| Compound | Case | Method | Remark | Result |
|---|---|---|---|---|
| clean Cu(111) | N atom (bonded to H and 2 C, and to Cu of the surface) of intact adsorbed HNEtMe, 1.14 nm⁻² coverage | PBEsol ΔSCF on r²SCAN+rVV10 geometries | its lab check passed, but had no case like this | N 1s core-level binding energy (CLBE, Fermi-level reference, aligned to one measured peak) 399.69 eV |
| β-Si3N4 (0001) facet functionalized with NH2 at 6.0/nm² and NH at 6.0/nm² | N atom (in C9H24N3Zr; bonded to 2 C and Zr; one of 3 alike) of the adsorbed product of the step N-H* + Zr(NEtMe)4 → N-Zr(NEtMe)3* + HNEtMe, 0.67 nm⁻² coverage | HSE06 ΔSCF on r²SCAN+rVV10 geometries | its lab check passed, but had no case like this; the product may have lower forms | binding energy Eb of the nitrogen 1s level with respect to the vacuum level of the surface without adsorbates (calibrated to one measured line) 401.23 eV; XPS chemical shift of N 1s from the substrate component 0.79 eV |
| AlN(10-10) with 1 ML of NH2 on Al and 1 ML of H on N (1 ML = one per top-layer atom of that element) | surface N atom (bonded to 2 H and Al, and to Zr of the adsorbate; 0.1 Å above the adsorbate-free surface's top heavy atom; one of 2 alike) beside intact adsorbed ZrCl4, 1.08 nm⁻² coverage | HSE06 ΔSCF on r²SCAN+rVV10 geometries | its lab check passed, but had no case like this | binding energy Eb of the nitrogen 1s level with respect to the vacuum level of the surface without adsorbates (calibrated to one measured line) 402.67 eV; XPS chemical shift of N 1s from the substrate component 1.73 eV |
| (101) surface of α-cristobalite SiO2 bearing 2.4 trimethylsiloxy and 2.4 OH groups per square nanometer | N atom (in a molecule with no bond to the surface; bonded to N and C) of intact adsorbed benzotriazole, 0.61 nm⁻² coverage | PBEsol ΔSCF on r²SCAN+rVV10 geometries | its lab check passed, but had no case like this; one of several forms of this termination | binding energy Eb of the nitrogen 1s level with respect to the vacuum level of the surface without adsorbates (calibrated to one measured line) 404.58 eV |
| clean TiN(100) | N atom (in C12H29N3Ta; bonded to C and Ta, and to Ti of the surface) of the adsorbed product of the step Ta(NtBu)(NEt2)3 → Ta(NtBu)(NEt2)2* + NEt2*, 0.86 nm⁻² coverage | r²SCAN ΔSCF on r²SCAN+rVV10 geometries | its lab check passed, but had no case like this; the product may have lower forms; the hole is probably overscreened in this small cell | N 1s core-level binding energy (CLBE, Fermi-level reference, aligned to one measured peak) 397.47 eV; XPS chemical shift of N 1s from the substrate component 0.25 eV; final-state (screening) contribution to the N 1s binding energy shift from the substrate line 0.27 eV |
| hydroxylated wurtzite ZnO(0001) surface with 5.6 OH per nm² in bridge sites | N atom (in C2H7InNO; bonded to 2 C and In, and to Zn of the surface) of the adsorbed product of the step O-In(NMe2)2* + H2O → O-In(NMe2)(OH)* + HNMe2 (earlier: In(NMe2)3 monomer binds at O-H and loses NMe2 as HNMe2), 0.92 nm⁻² coverage | PBEsol ΔSCF on r²SCAN+rVV10 geometries | its lab check passed, but had no case like this; the slab has an unscreened polarization field; the slab's own field lowers the top's lines by roughly 0.2 eV against the substrate's; the product may have lower forms | binding energy Eb of the nitrogen 1s level with respect to the vacuum level of the surface without adsorbates (calibrated to one measured line) 401.79 eV |
| monoclinic HfO2(010) between TiN(001) electrodes | N atom (bonded to 5 Ti at 2.04 to 2.09 Å; 2.7 Å from the defect's centre; 2.2 Å into the electrode from the electrode's outer plane) at Si on Ti's site (0.5 Å outside the electrode's outer plane) in a stack | PBEsol ΔSCF on r²SCAN geometries | atoms' shifts narrowly missed their lab check; one small model of the interface; the stack has a lower, rebuilt form | N 1s core-electron binding energy (CEBE) from the Fermi level, with one-line calibration to experiment 396.86 eV; ΔBE of N 1s (reference: mean line inside the electrode, defect absent) -0.41 eV; initial-state part of ΔEB(N 1s) w.r.t. the mean EB of interior electrode sites with the defect absent -0.40 eV; N 1s final-state shift vs. the mean peak position in the electrode interior in the absence of the defect -0.01 eV |
| hydroxylated anatase TiO2(001), with 4.7 terminal OH per nm² | N atom (in C7H11NTi; bonded to 2 C and Ti) of the adsorbed product of the step O-H* + O-Ti(C5H5)(NMe2)2* → (O)2Ti(C5H5)(NMe2)* + HNMe2 (earlier: TiCp(NMe2)3 binds at O-H and loses NMe2 as HNMe2), coverage 0.78 per nm² | PBEsol ΔSCF on r²SCAN+rVV10 geometries | its lab check passed, but had no case like this; the real surface's full reconstruction is left out; the product may have lower forms | binding energy Eb of the nitrogen 1s level with respect to the vacuum level of the surface without adsorbates (calibrated to one measured line) 403.09 eV |